First-principles data

rev-vdW-DF2 predicts that the Hf₆In₂N (101̄0) surface (P3̄m1, no. 164) (10.8 Å thick) has a WF of 4.39 eV.